Simulation summary

Q: What does optPBE-vdW give for the point defect Clᵢ[0] in Na₃LuCl₆ (R3̄) (30-atom supercell, elemental reference states) (remark: doubtful: it includes the strain energy of another functional's geometry)?
A: The defect formation enthalpy ΔH_f is 0.45 eV.

Q: What does HSE06 give for Rb2GeClI3 (Immm)?
A: The calculated bandgap energy is 1.48 eV.

Task: estimate the HSE06 result for RuNi₂Cu (P6̄m2).
Answer: calculated bandgap energy 0.00 eV

Q: What does r2SCAN+SOC give for the point defect V_Ag[0] (site 4 of 5) in Ag₁₂InSn₃ (P4/mmm) (32-atom supercell, elemental reference states) (remark: doubtful: it includes the strain energy of another functional's geometry)?
A: The defect formation enthalpy ΔH_f is 0.48 eV.

Task: estimate the r2SCAN result for Hf₂Pt₃ (Fmmm).
Answer: average volume per atom 17.5 Å^3/atom

Q: What does WC give for the point defect Ru_Mg[0] in MgVRuCo (F4̄3m) (32-atom supercell)?
A: The density of electronic states g(E) within roughly 0.4 eV on either side of the Fermi level is 0.691 states/eV per atom, the electron spin polarization in an energy window around E_F is 10.89 %, the net magnetic moment of the simulation cell (spin only) is 3.688 μB and the max. atomic spin moment m_s is 0.747 μB.

Q: What does r2SCAN give for the point defect Al_Mg in MgV₂O₄ (Imma) (substituted fraction x = 1/4)?
A: The a-axis lattice constant is 5.818 angstrom, the lattice parameter b is 5.921 angstrom, the c-axis lattice parameter is 8.490 angstrom, the ⟨d⟩ from the doped site to its 6 NNs is 1.927 angstrom and the relative change in volume per atom is -0.453 %.

Task: estimate the r2SCAN result for Hf₂Ni₂AlSb (I4̄2d).
Answer: electron band mass 0.57 m0

Q: What does PBEsol+SOC give for a (010)-oriented surface of TiVO₄ (Imm2) (5.6 Å thin film)?
A: The max. atomic spin moment m_s is 0.849 μB and the maximum absolute local orbital moment is 0.025 μB.

Q: What does HSE06 give for the point defect Zr_Fe[0] in HfZrMnFe (F4̄3m) (32-atom supercell)?
A: The density of electronic states g(E) within roughly 0.4 eV on either side of the Fermi level is 0.393 states/eV per atom, the electron spin polarization in an energy window around E_F is -2.19 %, the net magnetic moment of the simulation cell (spin only) is 1.214 μB and the max. atomic spin moment m_s is 0.728 μB.

Task: estimate the r2SCAN result for a neutral As vacancy (site 2 of 2) in In4NAs3 (Amm2) (32-atom cell, from the pure elements).
Answer: defect formation enthalpy ΔH_f 1.34 eV

Task: estimate the vdW-DF3-opt2 result for a (010)-oriented surface of YWB₄ (Pbam) (17.4 Å thin film).
Answer: calculated bandgap energy 0.00 eV

Task: estimate the r2SCAN result for CdAl4AsP3S (Pm).
Answer: electron band mass 0.34 m0

Q: What does r2SCAN give for the point defect Sb_P[0] (site 3 of 3) in ordered Ga₀.₅Al₀.₅P₀.₅Sb₀.₅ (Pm) (24-atom supercell, elemental reference states)?
A: The defect formation enthalpy ΔH_f is 1.04 eV.

Task: estimate the PBEsol result for the (010) surface of K2PdS2 (Cmc21) (22.9 Å film).
Answer: calculated direct gap E_g,dir 0.692 eV

Task: estimate the AM05 result for a (100)-oriented surface of YFeSi (P4/nmm) (8.0 Å thin film).
Answer: net magnetization 0.20 μB/atom

Q: What does r2SCAN+SOC give for a (110)-oriented surface of BaCuMnSe₃ (Cmcm) (3.8 Å thin film)?
A: The E_surf is 0.39 J m⁻².

Q: What does PBEsol give for the point defect Ca_Mg in MgZr₉In₂ (P4/mmm) (substituted fraction x = 1/4)?
A: The energy of substitution is 1.67 eV.

Task: estimate the PBEsol+D3(BJ) result for a (010)-oriented surface of BiGaSe₃ (P2₁/m) (15.6 Å thin film) (remark: doubtful: the cells may differ in a second way, such as a distortion that only some of them made, so their differences needn't come from the stated change).
Answer: calculated direct gap E_g,dir 0.977 eV

Q: What does PBEsol give for a (100)-oriented surface of Cu₂SiSSe₂ (Cmc2₁) (11.4 Å thin film)?
A: The ionization potential (IP) is 4.98 eV.

Task: estimate the EV93 result for a free-standing 2D crystal of Ag₂TeI₆.
Answer: ionization potential (IP) 5.55 eV

Q: What does HSE12 give for Co substituting for Ru in Ba3Ru2NiO9 (P-3m1) (1 in 4) (remark: not the ground state; doubtful: the cell isn't fully relaxed)?
A: The calculated largest spacing between adjacent energy levels near the Fermi level is 0.811 eV, the calculated E_LUMO − E_HOMO is 0.000 eV, the net magnetic moment of the simulation cell (spin only) is 15 μB and the max. atomic spin moment m_s is 3.029 μB.

Task: estimate the optB88-vdW result for the point defect V_Sn[0] (next to 1 Ni, 4 Pd and 4 Sn) in Pd₃NiSn₆ (P2₁/c) (40-atom supercell).
Answer: density of electronic states g(E) within roughly 0.4 eV on either side of the Fermi level 0.450 states/eV per atom

Task: estimate the HSE06 result for a film with its surfaces parallel to the (112̄0) planes of KIrF₆ (thickness t ≈ 8 Å (ordered-cell indices), Cl substitution at the outermost F sites).
Answer: calculated bandgap energy 1.45 eV